Calculations on the neutral silicon vacancy (VSi) (5-fold site) in Pt2GeSi2 (space group P-1) (30-atom cell, μ_i = μ_i(pure element)) with r2SCAN+D3(BJ) (remark: doubtful: it includes the strain energy of another functional's geometry) yield a ΔE_f of 2.11 eV. With SevenNet-0 (machine-learned potential), we obtain for a neutral Sn vacancy in MgAgSn (space group I4/mmm) (30-atom cell, from the pure elements) a ΔE_f of 0.47 eV. Calculations on a neutral tin-on-tellurium antisite defect (SnTe) (3-fold site) in SnSTe (space group R3m) (24-atom cell, μ_i = μ_i(pure element)) with HSE (remark: doubtful: it includes the strain energy of another functional's geometry) yield a ΔE_f of 0.45 eV. Calculations on the neutral oxygen vacancy (VO) (next to 1 Al and 1 Zr) in Sr3ZrAl2O9 (strontium zirconium aluminum oxide) (space group P-3m1) (45-atom cell, μ_i = μ_i(pure element)) with MACE-MPA-0 (machine-learned potential) yield a ΔE_f of 0.75 eV. With HSE, we obtain for a neutral O vacancy (site 4 of 4) in Ba2SrTi3O9 (space group Cmm2) (30-atom cell, from the pure elements) (remark: doubtful: it includes the strain energy of another functional's geometry) a ΔE_f of 5.90 eV. Calculations on a neutral hafnium-on-silicon antisite defect (HfSi) (next to 3 Hf, 1 Nb, 9 Si and 1 Ti) in Hf2TiNbSi8 (hafnium titanium niobium silicide) (space group C222) (36-atom cell, μ_i = μ_i(pure element)) with optPBE-vdW (remark: doubtful: it includes the strain energy of another functional's geometry) yield a ΔE_f of 1.43 eV. Calculations on a neutral Bi-on-Ag antisite in AgCuIn2Bi2 (space group F222) (36-atom cell, from the pure elements) with rev-vdW-DF2 (remark: doubtful: it includes the strain energy of another functional's geometry) yield a ΔE_f of 1.27 eV. With r²SCAN, we obtain for the neutral barium vacancy (VBa) in Ba-Rh-Al compound BaRhAl6 (space group P4/mmm) (32-atom cell, μ_i = μ_i(pure element)) (remark: doubtful) a ΔE_f of 3.19 eV. With GGA-PBEsol, we obtain for a neutral Te vacancy in Mn3Si2Te6 (space group P-31c) (44-atom cell, from the pure elements) (remark: not the ground state) a ΔE_f of 1.43 eV. Calculations on a neutral mercury-on-zinc antisite defect (HgZn) (next to 3 S and 1 Se) in HgZn2SSe2 (space group P3m1) (24-atom cell, μ_i = μ_i(pure element)) with PET-MAD-S 1.6 (machine-learned potential) yield a ΔE_f of 1.28 eV. With AM05, we obtain for the neutral carbon interstitial (C_i) in VW3N4 (vanadium tungsten nitride) (space group Pmm2) (32-atom cell, μ_i = μ_i(pure element)) (remark: doubtful: it includes the strain energy of another functional's geometry) a ΔE_f of 3.64 eV. With optPBE-vdW, we obtain for a neutral Cu vacancy in Rh3Cu (space group C2/m) (32-atom cell, Cu-rich) (remark: doubtful: it includes the strain energy of another functional's geometry) a ΔE_f of 1.23 eV.